First-principles data

amorphous quaternary In-Ga-Zn-O oxide, In:Ga:Zn = 1:2:1 by atom count was studied in r2SCAN (remark: a learned potential made the glass), where its fraction of gallium atoms in 4-fold coordination equals 64 %, its fraction of gallium atoms in 5-fold coordination equals 34 % and its fraction of gallium atoms in 6-fold coordination equals 2 %.
Within rev-vdW-DF2 on r2SCAN+rVV10 geometries, one HF molecule in organosilicate glass (SiCOH) with one methyl group to each Si (modelled as Si22C22O33H66) (at one cell's lowest site, centred 2 Å from the nearest atom of the undisturbed glass, closest contact H to O 1.60 Å) (remark: not checked against measurements; the glass is a bond-switching model) is found to have an E<sub>sol</sub> (vs. free gas, < 0 if bound) of -0.50 eV.
gaseous TiCl4(NMe3)⁻ (doublet, anion of: tetrachloro(trimethylamine)titanium) was studied in ωB97X-D3(BJ), where its widest angle at titanium between Ti–Cl and Ti–N bonds equals 179 degrees.
The (3 3 -1)-oriented surface of RuAl in Pm-3m (unreconstructed, vicinal to (110), second lowest-energy edge termination in PBEsol at midway chemical potentials, whose least coordinated atom is Ru with 7 neighbours, with 0.5 fewer Al atoms per period than the crystal and its terraces would have) was studied in PBEsol (remark: not checked against measurements), where its surface energy (chemical potentials midway between the pure elements' limits) equals 3.1 J/m2.
a neutral Ti atom interacting with a neutral Sr atom in vacuum (lowest electronic state found, relative to the separate atoms) was studied in scalar-relativistic CCSD(T) (remark: not checked against measurements; less sure, as one determinant describes the pair poorly), where its V(r = 2.2 Å) equals 2.176 eV and its V(r = 2.4 Å) equals 1.520 eV.
Within rev-vdW-DF2, Ga_Si in NbSi<sub>2</sub>(10-12) (Si termination, depth 4.1 Å) is found to have a vertical position of Ga above the clean surface's outermost atoms of -4.10 Å, a shift of Ga from its lattice site of 0.05 Å, a shortest Ga–Si distance of 2.58 Å, a shortest Ga–Nb distance of 2.65 Å, a net Bader charge of Ga of -0.15 e and a maximum atomic displacement d<sub>max</sub> in the host of 0.09 Å.
An In atom (with a share of the trapped electrons; neighbours O at 2.14, 2.27, 2.31 and 2.50 Å; nearest metal In at 2.93 Å; 2.01 Å from the defect) at an O vacancy (charge 0; the missing O was bonded to 2 In and 1 Ga; nearest metals In at 2.0 Å, In at 2.4 Å, Ga at 2.6 Å, Zn at 3.1 Å and In at 3.8 Å) in amorphous phase of In-Ga-Zn-O with 1:1:2 cation stoichiometry was studied in r2SCAN (remark: not checked against measurements; a learned potential made the glass; with the core hole its sign may differ), where its ΔE<sub>B</sub>(In 1s, initial state) with respect to the pristine-film In average equals 0.31 eV and its initial-state ΔBE(In 1s) vs. the same atom without the defect equals 0.47 eV.
Within CCSD(T)//ωB97X-D3(BJ), the gas-phase dissociative ionization e⁻ + SiMe(OEt) → SiMe + OEt⁺ (rearranged) + 2 e⁻ (remark: not checked against measurements) is found to have a thermodynamic energy threshold E<sub>thr</sub> at 0 K of 11.07 eV.